Computed values

- Zn2SiO4-V, silicon-site cobalt, 1/4 substitution: r²SCAN+rVV10 total spin moment m_s of the cell 5 Bohr magnetons, maximum local spin moment 3.020 Bohr magnetons
- hexagonal FrLuS2 in P6_3/mmc, lutetium-site hafnium, 1/8 substitution: vdW-DF2 (remark: doubtful) total spin moment m_s of the cell 0.333 Bohr magnetons, maximum local spin moment 0.100 Bohr magnetons
- In6ReO12 in R-3, neutral O interstitial, 38-atom cell: DFT (r2SCAN) total spin moment m_s of the cell 0.000 Bohr magnetons
- RbCaVCl6 in P312, neutral Ca interstitial, 27-atom cell: PBEsol+SOC total spin moment m_s of the cell 7.999 Bohr magnetons, maximum local spin moment 2.353 Bohr magnetons, highest atom-resolved orbital moment m_L in absolute value 0.078 Bohr magnetons
- cubic AlNbO4 in F-43m, neutral niobium-site vacancy, 24-atom supercell: AM05 total spin moment m_s of the cell 5 Bohr magnetons, maximum local spin moment 0.933 Bohr magnetons
- monoclinic Gd2Si2O7 in C2/m, neutral oxygen-site vacancy (site 3 of 3), 33-atom supercell: PBEsol+SOC (remark: doubtful) total spin moment m_s of the cell 41.73 Bohr magnetons, maximum local spin moment 6.741 Bohr magnetons, highest atom-resolved orbital moment m_L in absolute value 0.019 Bohr magnetons
- monoclinic LiCaMgSiN3 in C2/m, nitrogen-site carbon (4-fold site), 1/12 substitution: DFT (r2SCAN) total spin moment m_s of the cell 1 Bohr magnetons, maximum local spin moment 0.377 Bohr magnetons
- monoclinic ZnBF5 in C2/c, zinc-site bismuth, 1/4 substitution: TM total spin moment m_s of the cell 1.002 Bohr magnetons, maximum local spin moment 0.513 Bohr magnetons
- chalcopyrite ZnSnP2, phosphorus-site silicon, 1/16 substitution: DFT (r2SCAN) (remark: doubtful) total spin moment m_s of the cell 0.185 Bohr magnetons, maximum local spin moment 0.047 Bohr magnetons
- monoclinic ordered In0.5Ga0.375Al0.125P in Pm, neutral gallium-site vacancy (site 2 of 3), 32-atom supercell: DFT (PBEsol) (remark: doubtful) total spin moment m_s of the cell 0.423 Bohr magnetons, maximum local spin moment 0.064 Bohr magnetons
- monoclinic LiTlZnSe2 in C2/m, neutral thallium-on-zinc antisite defect, 30-atom supercell: r²SCAN+rVV10 total spin moment m_s of the cell 0.914 Bohr magnetons, maximum local spin moment 0.146 Bohr magnetons
- tetragonal Cs2SeF4Cl2 in I4/m, chlorine-site oxygen, 1/8 substitution: DFT (r2SCAN) total spin moment m_s of the cell 1 Bohr magnetons, maximum local spin moment 0.318 Bohr magnetons